DFT results

added chlorine atom in amorphous Ti35Si22N43, in one cell, at the highest saddle of the easiest endless path, with nearby atoms Ti 2.37, Ti 2.38, N 2.42, N 2.42, Ti 2.44, N 2.49, Ti 2.55 Å away, without zero-point energy / PBEsol on rescaled r2SCAN geometries (remark: not checked against measurements; a site's energy may be too low, if the glass itself settled; a most stable site has a host atom moved to another place, and a lower one may have been missed; for H in metallic glasses such barriers are mostly above the measured ones; a learned potential made the glass) / activation energy of diffusion: 3.81 eV
amorphous In-Ga-Zn oxide (In:Ga:Zn = 1:1:2), Zn atom (bonded to 5 O; 2.93 Å from the defect) at an O vacancy (charge 0; the missing O was bonded to 1 In, 1 Ga and 2 Zn; nearest metals Ga at 1.6 Å, In at 1.6 Å, Zn at 2.7 Å, Zn at 2.9 Å and Ga at 3.1 Å) / r²SCAN (remark: such values missed their lab check; a learned potential made the glass) / quadrupole coupling C_Q of ⁶⁷Zn: 16.0 MHz / field-gradient asymmetry η: 0.67
amorphous In-Ga-Zn oxide (In:Ga:Zn = 3:2:1), 12 Zn atoms, defect-free, quenched sample 6 / r2SCAN with semicore states (remark: such values missed their lab check; a learned potential made the glass) / mean size of the quadrupole coupling C_Q of ⁶⁷Zn (over all): 21.5 MHz / mean size of the quadrupole coupling C_Q of ⁶⁷Zn (over the 7 bonded to 4 O): 20.8 MHz / mean size of the quadrupole coupling C_Q of ⁶⁷Zn (over the 5 bonded to 5 O): 22.6 MHz
GeH4 adsorbed on hydroxylated wurtzite ZnO(10-10), with 3.0 terminal OH, 3.0 bridging OH and 3.0 H2O per nm², coverage 0.75 per nm², intact / RPBE-D3//r2SCAN+rVV10 (remark: not checked against measurements) / adsorption energy (negative if bound): -0.33 eV